Simulation summary

crystal & space group & system & functional & remark & Q$_{eff}$ (Si vacancy, ∥ c, 300 °C), formation plus migration [eV] \\
\hline
MoSi$_{2}$ (molybdenum disilicide) & I4/mmm, tetragonal & 0.2 at.% excess Mo & RPBE + dilute-defect thermodynamics & the same calculation in r2SCAN missed its lab check on diffusion in compounds; may not be converged with the cell's size & 1.94 \\